Computed values

Task: estimate the r2SCAN+D4 result for ThNBr (P4/nmm).
Answer: lowest optical vibration at Γ 76 cm⁻¹, highest vibration at Γ, with the longitudinal shift 631 cm⁻¹ and least principal static permittivity 10.77

Task: estimate the r2SCAN result for RbOCN (No. 129).
Answer: calculated band gap 4.94 eV

Q: What does r2SCAN+rVV10 give for KGeCl3 (No. 161)?
A: The density is 2.53 g/cm³, the energy above competing phases is 36 meV/atom and the cohesive energy is 3.29 eV/atom.

Task: estimate the r2SCAN, for the best-conducting or the mean polarisation result for Ac2PI (No. 166) (wavelength: 633, thickness: 10).
Answer: energy of the lowest plasmon for the best-conducting or the mean polarisation 11.38 eV

Q: What does r2SCAN give for L12 In3Y?
A: The plasma energy in r2SCAN is 6.56 eV, the resistivity at 300 K of a square wire 8 nm wide in r2SCAN is 28.7 μΩ cm, the phonon-limited resistivity at 77 K by Ziman's formula in r2SCAN is 2.62 μΩ cm, the rise of the phonon-limited resistivity with temperature at 300 K in r2SCAN is 0.35 % per K, the Drude lifetime of the electrons at 300 K in r2SCAN is 8.6 fs and the ratio of the highest to the lowest resistivity by direction in r2SCAN is 1.

Task: estimate the r2SCAN result for Bi2ReZr3Hf3 (No. 38).
Answer: formation energy -0.31 eV per atom

Q: What does r2SCAN give for ZrHfMg (No. 63)?
A: The density is 7.31 g/cm³, the energy above competing phases is 121 meV/atom, the cohesive energy is 4.49 eV/atom and the states at Fermi level is 0.97 per eV per atom.

Task: estimate the PBEsol result for In2Sb (No. 164).
Answer: density 6.92 g/cm³ and states at Fermi level 0.44 per eV per atom